Simulation summary

amorphous InGaZnO4, O atom (bonded to 2 In and 1 Ga; 3.08 Å from the defect) at interstitial H (charge +1; as a hydroxyl; nearest metals Ga at 2.5 Å, In at 2.6 Å, In at 2.8 Å, Zn at 2.8 Å and Ga at 2.8 Å) | LAK on r²SCAN geometries (remark: such values missed their lab check; a learned potential made the glass; the sign means little, as η is near 1) | ¹⁷O quadrupolar coupling constant C_Q -4.76 MHz